Calculated properties

Crystal	Symmetry	System	Theory	Remark	Result	experimental value
GeSn2SiO8	Pmmm	-	PBE	-	mean electron mass 0.21 m_e	-
In6PAs3Sb2	Cm	Sn substitutional on In (site 2 of 6), 1 in every 12 substituted	PET-OMat-S (machine-learned potential)	-	substitution energy 0.1 eV	-
WVO4	Cmmm	(010) surface, 3.4 Å film	PBE	-	net moment 0.4 μB/atom	-
hafnium titanate	P2_12_12	(010) facet, 10.2 Å slab	MACE-MPA-0 (machine-learned potential)	-	surface energy 1.0 J/m2	-
InBP2	R3m	(11-20) facet, 5.5 Å slab	PBE	-	surface energy 0.1 J/m2	-
fluorite-type LuH2	Fm-3m	(111) surface, 8.7 Å film	r2SCAN+D3(BJ)	-	density of states within about 0.2 eV of the Fermi level 0.130 states/eV per atom	-
Mg2Pt3O8	R-3m	(0001) facet, 4.8 Å slab	PBEsol	-	ionization energy 4.4 eV	-
AlHfN2F	P-6m2	(11-20) facet, 11.6 Å slab	PET-MAD-S 1.6 (machine-learned potential)	-	surface energy 1.4 J/m2	-
rock-salt zirconium carbide	Fm-3m	(110) facet, 6.6 Å slab	PBEsol	-	mean distance to the nearest neighbour 2.171 Å; distance between the film's outermost nuclei 4.692 Å; shortest distance between two atoms 2.164 Å	-
ZnInAlS4	R3m	(11-20) facet, 7.9 Å slab	HSE06	-	calculated smallest direct gap 2.460 eV	-
herzenbergite (tin monosulfide)	-	2D sheet, 3L	HSE06@PBE	-	electron affinity 3.2 eV	SnS (Pnma): electron affinity 3.65 eV (single crystal, 300 K, XPS and IPES)
Pb5S4Se	C2/m	(100) facet, 18.5 Å slab	PW91	doubtful: it includes the strain energy of another functional's geometry	surface energy 0.4 J/m2	-